Task: estimate the r2SCAN+rVV10 result for a Cl atom (bonded to Si of the surface) of reacted ClF3 (split into Cl (on Si) and 3 × F (on Si)) on Si(110), with one H on each top Si atom (coverage 0.80 per nm²) (remark: other products may be lower).
Answer: bond length Cl-Si (to the surface) 2.09 Å and height above the adsorbate-free surface's top heavy atom -0.2 Å

Task: estimate the G0W0@ωB97X-D3(BJ)//ωB97X-D3(BJ) result for gaseous HOCH2CH2OH (name: ethylene glycol) (remark: not checked against measurements).
Answer: binding energy of occupied level 10 (counted from the highest, with levels of like energy grouped) 20.9 eV, binding energy of occupied level 11 (counted from the highest, with levels of like energy grouped) 24.3 eV, binding energy of occupied level 12 (counted from the highest, with levels of like energy grouped) 31.7 eV and binding energy of occupied level 13 (counted from the highest, with levels of like energy grouped) 32.4 eV

Task: estimate the r²SCAN result for the recoil ejection of S from the surface of molybdenum (110) (clean starting surface, added sulfur coverage 14.3 nm⁻²) (kick along the outward normal to the S atom, which has 1 S-Mo bond to the surface and is outermost, 0.84 nm² cell at 0 K).
Answer: length of its S-Mo bond to the surface (before the kick) 2.13 Å, Bader charge of the kicked S (before the kick) -0.46 e and mean Bader charge of the Mo bonded to it (before the kick) 1.23 e

Q: What does HISS give for N-on-O substitutional defect near the amorphous SiO₂/amorphous InGaZnO₄ heterointerface (0.8 Å into the amorphous InGaZnO4 from interface 1, at a site bonded to 1 Ga + 1 In + 1 Si, Fermi level at the VBM of amorphous InGaZnO4, against N2 molecules and O2 molecules) (remark: one site in one model; includes a wider rearrangement of the stack; not checked against measurements)?
A: The formation energy (charge +1) is 2.60 eV.

Task: estimate the r²SCAN result for Cl on Se's site next to O on Se's site in 2H-WSe2 (P63/mmc) (2H polytype, at the measured lattice, charge 0, Cs symmetry).
Answer: mean distance from O to 3 W neighbours (for the defect's O, 72-site cell, one k-point) 2.052 Å, mean distance from Cl to 2 W neighbours (for the defect's Cl, 72-site cell, one k-point) 2.503 Å and net spin moment 1 μB

Q: What does r2SCAN+rVV10 on r2SCAN geometries give for the recoil ejection of GeF3 from the surface of initially bare Ge(100), with buckled dimers (p(2×2)), then modified (added F: 15.6 per nm²) (kick along the outward normal to the group GeF3 as a whole, which has 1 Ge-Ge bond to the surface and whose Ge lies 1.12 Å below the highest atom, 1.28 nm² cell at 0 K) (remark: the same calculation in r2SCAN missed its lab check on differences between elements' cohesive energies)?
A: The frozen-atom removal energy (to take neutral GeF3 far away with every atom frozen) is 3.18 eV.

Task: estimate the r2SCAN ΔSCF on HSE06 geometries result for a Si atom (bonded to 3 O at 1.63 to 1.66 Å and 1 Si at 2.56 Å; 1.4 Å from the defect's centre; 3.2 Å into the amorphous SiO2 from the interface) at an O vacancy (charge 0; 2.2 Å into the amorphous SiO2 from the interface) in a stack of SiO₂-capped Si₀.₇₅Ge₀.₂₅(001) pseudomorphically strained to silicon (remark: atoms' shifts narrowly missed their lab check; one small model of the interface; the alloy is an ordered stand-in; the frozen core made Si's shifts 12% too large in test molecules; includes this model's interface dipole).
Answer: core-level Si 2p binding-energy shift (relative to the mean line inside the Si0.75Ge0.25 without the defect) 3.76 eV

Task: estimate the RPBE//rev-vdW-DF2 result for *HCOOH → *HCOO + *H on PF₃*-precovered Ru(0001), 2.9 PF₃* nm⁻² (1.02 nm² cell) (remark: not checked against measurements).
Answer: reaction energy (each species adsorbed separately) -0.75 eV